Task: estimate the HISS result for Ta4Nb5 (#164).
Answer: density of states within about 0.4 eV of the Fermi level 1.135 states/eV per atom

Task: estimate the HSE06 result for a neutral yttrium vacancy defect in YAg5 (#216) (24-site supercell).
Answer: density of states within about 0.4 eV of the Fermi level 0.412 states/eV per atom

Task: estimate the optPBE-vdW result for aluminum substituting for gallium in V5Ga2Si (#140) (doped with 25% aluminum).
Answer: density of states within about 0.4 eV of the Fermi level 0.636 states/eV per atom

Task: estimate the r²SCAN result for AuIn2 (Fm-3m).
Answer: density of states within about 0.4 eV of the Fermi level 0.328 states/eV per atom

Q: What does vdW-DF-cx give for titanium substituting for niobium (site 1 of 4) in Nb6WIr (#38) (1 of 24 replaced)?
A: The density of states within about 0.4 eV of the Fermi level is 0.758 states/eV per atom.

Task: estimate the PBEsol result for As substituting for O (site 8 of 9) in Ti5O9 (P-1) (1 in 18).
Answer: density of states within about 0.4 eV of the Fermi level 0.488 states/eV per atom, net spin moment of the cell 0.000 μB and largest spin moment on one atom 0.000 μB

Task: estimate the LDA result for NiAuBi3 (#11).
Answer: density of states within about 0.4 eV of the Fermi level 0.443 states/eV per atom

Q: What does PBEsol give for a neutral molybdenum vacancy defect in MoRu4Al3 (#139) (32-site supercell) (remark: doubtful)?
A: The density of states within about 0.4 eV of the Fermi level is 0.666 states/eV per atom.

Q: What does PBEsol give for Ta3Mn (#223)?
A: The density of states within about 0.4 eV of the Fermi level is 1.061 states/eV per atom.

Task: estimate the r²SCAN result for Cu2Cr3TaS8 (#10) (remark: not the ground state).
Answer: density of states within about 0.4 eV of the Fermi level 0.108 states/eV per atom, spin polarisation near the Fermi level 18.86 % and largest spin moment on one atom 2.857 μB

Task: estimate the PBEsol result for Ni8Pd2Al5Ga (#139).
Answer: density of states within about 0.4 eV of the Fermi level 0.417 states/eV per atom and energy of mixing from Ni4PdAl3 and Ni4PdGa3 in the P4/mmm structure -6.784 meV/atom

Q: What does BEEF-vdW give for a neutral copper vacancy defect in Nb2CuZn3 (#194) (36-site supercell)?
A: The density of states within about 0.4 eV of the Fermi level is 0.888 states/eV per atom.

Q: What does GAM give for a neutral aluminum-on-vanadium antisite defect (next to 6 Al, 4 Cr and 4 V) in V3Cr2Al2 (#166) (28-site supercell) (remark: doubtful)?
A: The density of states within about 0.4 eV of the Fermi level is 0.724 states/eV per atom, the spin polarisation near the Fermi level is 0.05 %, the net spin moment of the cell is 6.358 μB and the largest spin moment on one atom is 2.063 μB.

Q: What does r²SCAN give for a neutral gold vacancy defect in Ba2Pd4AuSn3 (#115) (40-site supercell)?
A: The density of states within about 0.4 eV of the Fermi level is 0.522 states/eV per atom.

Q: What does PBEsol give for Co3GaAl3 (#166)?
A: The density of states within about 0.4 eV of the Fermi level is 0.542 states/eV per atom, the spin polarisation near the Fermi level is 6.40 % and the largest spin moment on one atom is 0.250 μB.

Q: What does r²SCAN give for Cu2SiSe4 (#121)?
A: The density of states within about 0.4 eV of the Fermi level is 0.686 states/eV per atom.

Q: What does PBEsol give for SrY2Ag2Al7 (R-3m)?
A: The density of states within about 0.4 eV of the Fermi level is 0.406 states/eV per atom.

Task: estimate the HSE06 result for copper substituting for cobalt in Nb2Cr3Co (#166) (1 of 4 replaced).
Answer: density of states within about 0.4 eV of the Fermi level 0.768 states/eV per atom

Q: What does r²SCAN+SOC give for a neutral tin vacancy defect (site 1 of 6) in Sn3Si2 (#8) (30-site supercell)?
A: The density of states within about 0.4 eV of the Fermi level is 0.222 states/eV per atom.

Q: What does LDA give for Zr4InGe (P4/mcc)?
A: The density of states within about 0.4 eV of the Fermi level is 0.909 states/eV per atom.

Task: estimate the HSE06 result for Hf4Mn (#87).
Answer: density of states within about 0.4 eV of the Fermi level 0.679 states/eV per atom

Q: What does r²SCAN+SOC give for indium substituting for palladium in Y3Pd2Al7 (#166) (1 of 8 replaced)?
A: The density of states within about 0.4 eV of the Fermi level is 0.423 states/eV per atom.

Q: What does PBEsol give for silicon substituting for aluminum in MnCo2Al (#123) (1 of 8 replaced)?
A: The density of states within about 0.4 eV of the Fermi level is 0.537 states/eV per atom, the spin polarisation near the Fermi level is 66.92 %, the net spin moment of the cell is 33.09 μB and the largest spin moment on one atom is 2.752 μB.

Task: estimate the r²SCAN+SOC result for La4SbN2 (P21/m).
Answer: density of states within about 0.4 eV of the Fermi level 0.587 states/eV per atom

Task: estimate the optPBE-vdW result for BaSrZn2 (#160).
Answer: density of states within about 0.4 eV of the Fermi level 0.999 states/eV per atom

Q: What does PBEsol give for TaNi14Ga (#123)?
A: The density of states within about 0.4 eV of the Fermi level is 1.347 states/eV per atom, the spin polarisation near the Fermi level is -36.39 % and the largest spin moment on one atom is 0.661 μB.

Q: What does HSE06 give for a neutral lanthanum vacancy defect (14-fold site) in La5Ga2Sn (#140) (32-site supercell)?
A: The density of states within about 0.4 eV of the Fermi level is 0.787 states/eV per atom.

Task: estimate the r²SCAN+SOC result for a neutral Y-on-Te antisite (site 1 of 2) in Y4IrTe3 (Cmmm) (32-atom cell).
Answer: density of states within about 0.4 eV of the Fermi level 0.612 states/eV per atom

Task: estimate the HSE06 result for a neutral vanadium-on-molybdenum antisite defect in TaVMoC2 (#160) (35-site supercell).
Answer: density of states within about 0.4 eV of the Fermi level 0.474 states/eV per atom

Task: estimate the HSEsol result for Y4AsTe3 (#65).
Answer: density of states within about 0.4 eV of the Fermi level 0.363 states/eV per atom

Task: estimate the PBEsol result for tantalum substituting for zirconium (next to 6 Cu and 6 P) in Zr3Fe2Cu2P4 (#164) (1 of 9 replaced).
Answer: density of states within about 0.4 eV of the Fermi level 0.497 states/eV per atom

Task: estimate the HSE12s result for a neutral aluminum-on-nickel antisite defect in NbRuNiAl (#119) (32-site supercell).
Answer: density of states within about 0.4 eV of the Fermi level 0.351 states/eV per atom